At the rev-vdW-DF2//r²SCAN+rVV10 level, the etch step (*O)3SiCl + HCl(g) → (*O)2SiCl2 + *OH (HCl breaking the Si-O back bond) on Cl/α-cristobalite SiO₂(101) at a coverage of 4.9 nm⁻² (1.63 nm² cell) (remark: not checked against measurements) shows an adsorption energy E_ads before reaction (negative = exothermic) of -0.17 eV, a reaction energy ΔEr (product relative to isolated reactants) of 0.82 eV and a ΔEr for the best of the sites examined (separated reactants to product) of 0.20 eV.